Computed values

Q: What does HSE give for Ba3P14 (P21/c)?
A: The computed minimum direct band gap is 2.56 eV and the computed SOC-corrected band gap is 2.45 eV.

Task: estimate the HSE result for Cu1 Mg1 Mn3 O8 (C2/m).
Answer: computed minimum direct band gap 2.35 eV

Q: What does HSE give for Co1 O6 Sr2 Ta1 (Fm-3m)?
A: The computed minimum direct band gap is 3.97 eV and the computed SOC-corrected band gap is 3.93 eV.

Task: estimate the GW (G₀W₀@r2SCAN) result for Ba1 O6 Sr5 (C2/m).
Answer: computed minimum direct band gap 5.22 eV, quasiparticle renormalization factor Z at the VBM 0.76, QP weight at the CBM 0.85, computed SOC-corrected band gap 5.20 eV and computed Eg^dir (with SOC) 5.20 eV